monoclinic hafnium oxide, interstitial Hf, spin-polarized, total moment 1 μB at charge state +3 and 0 μB at charge state +2
functional: HSE06 + one-dimensional multiphonon theory
remark: other routes probably dominate; such values missed their lab check badly, and real capture can be far faster
direct multiphonon capture cross-section at 300 K (electron capture at charge +3): 9.7e-17 cm²
direct multiphonon capture cross-section at 150 K (electron capture at charge +3): 6.8e-17 cm²
direct multiphonon capture cross-section at 450 K (electron capture at charge +3): 2.1e-16 cm²
direct multiphonon capture coefficient at 300 K (electron capture at charge +3): 9.1e-10 cm³/s
activation energy of the capture cross-section near 300 K (electron capture at charge +3): 0.04 eV

β-silicon nitride [P63/m, No. 176], P replacing N, 3-fold Si-coordinated N site, mean distance 1.74 Å, total magnetic moment 1 μB for q = +1 and 0 μB for q = 0, metastable configuration for q = +1
functional: HISS + one-dimensional multiphonon theory with HSE06 coupling
remark: one charge is never the lowest (negative U); one vibration describes it poorly; from an extrapolated curve; such values missed their lab check badly, and real capture can be far faster
direct multiphonon capture cross-section at 300 K (hole capture at charge 0): 9.2e-15 cm²

gallium nitride, Ni replacing Ga, spin-polarized, total moment 3 μB at charge state 0 and 2 μB at charge state -1
functional: DD-r2SCAN + one-dimensional multiphonon theory with HSE06 coupling
remark: other routes probably dominate; such values missed their lab check badly, and real capture can be far faster
direct multiphonon capture cross-section at 300 K (hole capture at charge -1): 7.9e-19 cm²

4H-SiC [P63mc], W on Si's site, on the quasi-cubic site of Si, net spin 1 μB at charge +1 and 2 μB at charge 0
functional: HISS + one-dimensional multiphonon theory with HSE06 coupling
remark: other routes probably dominate; such values missed their lab check badly, and real capture can be far faster
direct multiphonon capture cross-section at 300 K (electron capture at charge +1): 4e-22 cm²

diamond cubic Si [Fd-3m], Pt on Si's site next to Sn on Si's site, net spin 1 μB at charge +1 and 0 μB at charge 0
functional: HSE06 + one-dimensional multiphonon theory
remark: the spin is unsure; from an extrapolated curve; such values missed their lab check badly, and real capture can be far faster
direct multiphonon capture cross-section at 300 K (hole capture at charge 0): 6.1e-15 cm²
direct multiphonon capture cross-section at 150 K (hole capture at charge 0): 1.6e-15 cm²
direct multiphonon capture cross-section at 450 K (hole capture at charge 0): 1e-14 cm²
direct multiphonon capture coefficient at 300 K (hole capture at charge 0): 9.4e-08 cm³/s
activation energy of the capture cross-section near 300 K (hole capture at charge 0): 0.04 eV